DFT results

| Crystal | Functional | Remark | Diffusion activation energy along [1-10], including any defect formation [eV] | Diffusion activation energy along [33-2], including any defect formation [eV] | Minimum activation energy over directions, referenced to bulk diffusion [eV] | Activation energy of the triple product sδD_gb minus that of bulk diffusion (easiest direction) [eV] |
|---|---|---|---|---|---|---|
| grain-boundary diffusion of Al along the Σ11 (113)[1-10] symmetric tilt boundary of fcc Ir | RPBE | the same calculation in r2SCAN missed its lab check | 2.46 | 3.55 | -1.39 | -1.59 |